First-principles data

## TaVW2 (F-43m)
r²SCAN results
mean Bader basin volume (Ta): 15.3 Å³
mean Bader basin volume (V): 10.8 Å³
mean Bader basin volume (W): 18.4 Å³

## CrPdS2 (P6_3/mmc)
r²SCAN results
mean Bader basin volume (Pd): 20.1 Å³
mean Bader basin volume (Cr): 9.1 Å³
mean Bader basin volume (S): 18.1 Å³

## Zn4Si2O7(OH)2 (Cm)
r²SCAN results
mean Bader basin volume (Zn): 11.1 Å³
mean Bader basin volume (H): 3.0 Å³
mean Bader basin volume (Si): 2.8 Å³
mean Bader basin volume (O): 16.8 Å³

## CeCBr (C2/m)
r²SCAN+rVV10 results
mean Bader basin volume (Ce): 19.8 Å³
mean Bader basin volume (C): 13.8 Å³
mean Bader basin volume (Br): 37.0 Å³